Calculated properties

1. product complex of the gas-phase protolysis Ir(hfac)(CO)2 + HCl → IrCl(CO)2 + Hhfac, singlet; Hhfac: hexafluoroacetylacetone (enol), hfac: hexafluoroacetylacetonate: ωB97X-D3(BJ) H-O bond distance (bond that forms during the reaction) 1.00 angstrom, MBO of the H–O bond that forms in the reaction 0.86
2. the reactant complex of the gas-phase protolysis Cu(P(CH3)3)(acac) + N2H4 → Cu(P(CH3)3)(NH2NH) + Hacac, singlet; Hacac: acetylacetone (enol), acac: acetylacetonate: ωB97X-D3(BJ) H-O bond distance (bond that forms during the reaction) 2.10 angstrom, MBO of the H–O bond that forms in the reaction 0.04